| Compound | Case | Functional | Remark | Result |
|---|---|---|---|---|
| Mo(CO)6 on the (110) surface of molybdenum | - | rev-vdW-DF2 | - | shortest bond from adsorbate Mo to surface Mo 2.73 Å; shortest bond from adsorbate C to surface Mo 2.02 Å; shortest bond from adsorbate O to surface Mo 2.11 Å; longest Mo-C bond length within the adsorbate 2.51 Å; longest C-O bond length within the adsorbate 1.37 Å |
| a free-standing (-111) film of 3 cation layers cut from monoclinic (P21/c) HfO2 | with 4 H2O taken up on each face per 44 Å² cell | r2SCAN+rVV10 | not checked against measurements; some molecules are loosely bound and turn easily; sensitive to the arrangement of H | mean cation Bader charge in cation layer 1 (counted from the face with the higher vacuum level) 2.66 e; mean cation Bader charge in cation layer 2 (counted from the face with the higher vacuum level) 2.66 e; mean cation Bader charge in cation layer 3 (counted from the face with the higher vacuum level) 2.66 e |
| CH3C/Ni(111) | surface cell area 0.85 nm² | r2SCAN+rVV10//rev-vdW-DF2 | not checked against measurements | mean formation energy per adsorbate (10.6 per nm², against CH4(g) and H2(g)) 2.04 eV |
| bare Cu(111) | reaction PhSH → SH* + C6H5* (PhSH = benzenethiol), 0.88 nm² cell, gas at 10 Pa | transition-state theory on optB88-vdW//r2SCAN+rVV10 | r2SCAN+rVV10 missed its lab check on sticking probabilities; with estimated vibrations | log10 of the rate constant of the reaction from the adsorbed state in s⁻¹ (250 °C) 2.0 |
| amorphous In2O3 | O atom (bonded to 3 In at 2.06 to 2.11 Å), melt-quench model no. 4, without defects | r²SCAN | such values missed their lab check; a learned potential made the glass | quadrupole coupling C_Q of ¹⁷O 6.11 MHz; field-gradient asymmetry η 0.30 |
| borophosphosilicate glass (Si28B6P4O75, B:P:Si = 3:2:14) | reaction Si-O + NH3 → Si-NH2 + H-O of one molecule with one Si-O bond, encounter complex before reaction at one typical 1.61 Å bond, first shell of attacked Si: 4 O, of departing O: 2 Si, angle at O 139° | r2SCAN+rVV10 | the glass is a bond-switching model | distance from the attacked Si to the leaving O 1.61 Å; distance from the attacked Si to the molecule's N 4.06 Å; distance from the molecule's N to the transferred H 1.02 Å; distance from the leaving O to the transferred H 3.24 Å |
| the aqueous cleavage of the Si-O bond of Si(NH2)3-OSiH3 (a cluster model of silicon oxynitride) by F⁻ | 3 further explicit waters, etchant at 1 mol/L, associative path | ωB97M-V/SMD//B3LYP-D4 | this method missed its lab check; the change with temperature is unreliable | Gibbs energy barrier at 80 °C (largest rise from the reactants or any minimum reached first) 80.1 kJ/mol; log10 of the Eyring rate per bond in s⁻¹ (80 °C, 1 mol/L of etchant) 1.0 |
| Si0.5Ge0.5(100)-(2×1) surface, each dimer atom capped by one H | etch step (*Ge)(*GeH)(*Si)SiH + Cl2(g) → (*Ge)(*Si)SiHCl + *GeHCl (Cl2 breaking the Si-Ge dimer bond), one Si at the site coordinated before the step to H at 1.49 Å, Si at 2.36 Å and Ge at 2.40 and 2.45 Å, 1.22 nm² simulation cell | r2SCAN+rVV10 | one random arrangement of the alloy | zero-point correction to the activation barrier (from the adsorbed state) 0.00 eV; zero-point correction to the transition-state energy (relative to the separated reactants) 0.00 eV; zero-point correction to the adsorption energy before reaction 0 eV; zero-point correction to the reaction energy (from the separated reactants to the product) 0.05 eV |
| titanium-doped tetragonal-phase HfO2 (P42/nmc), doping level 12.5% of cation sites | coherent with the (001) plane of the polar phase at 0% biaxial strain, in its own most stable orientation, one SQS supercell (Hf28Ti4O64) | GGA-PBEsol | not checked against measurements; the tetragonal cell is distorted, and is tetragonal only on average | shortest edge of the pseudocubic cell 4.977 Å; middle edge of the pseudocubic cell 5.056 Å; longest edge of the pseudocubic cell 5.208 Å |
| the gas-phase dissociation InH3(PH3) → InH2(PH3) + H | - | PBE0-D3(BJ)//ωB97X-D3(BJ) | not checked against measurements | bond dissociation energy at 0 K 2.96 eV |
| amorphous InGaZnO4 | O atom (neighbours Ga at 1.97 Å (which has 5 O), In at 2.07 Å (5 O), In at 2.08 Å (5 O)), undefected host, quenched structure no. 2, broadening width 1 eV, energies corrected to reproduce the experimental peak in ZnO | LAK with a full core hole on r2SCAN geometries | such values missed their lab check; a learned potential made the glass | onset of the O K-edge absorption (where the cross-section reaches 0.25 Mb) 531.30 eV; centroid of the O K-edge absorption (over 528 to 548 eV) 538.59 eV; peak energy of the O K-edge absorption (1st of 4 peaks) 532.6 eV; peak energy of the O K-edge absorption (2nd of 4 peaks) 534.7 eV; peak energy of the O K-edge absorption (3rd of 4 peaks) 540.5 eV; peak energy of the O K-edge absorption (4th of 4 peaks) 546.4 eV |
| bare Ru(0001) | reaction [S]* + HfCp(NMe2)3 → NMe2* + [S]Hf(C5H5)(NMe2)2* (HfCp(NMe2)3 = (cyclopentadienyl)tris(dimethylamido)hafnium) at a full inhibitor layer of benzenethiol (bound by PhSH → C6H5* + S* + ½ H2; 1.9 per nm²), 1.57 nm² cell, gas at 10 Pa | transition-state theory on optB88-vdW//r2SCAN+rVV10 | not checked against measurements; from a constrained structure, not a true saddle; the product can fall back, so it assumes a further step that takes 1 s; with estimated vibrations | log10 of the net rate per site in s⁻¹, ignoring competing reactions (150 °C) -13.9; log10 of the net rate per site in s⁻¹, ignoring competing reactions (250 °C) -14.6; log10 of the net rate per site in s⁻¹, ignoring competing reactions (350 °C) -15.5 |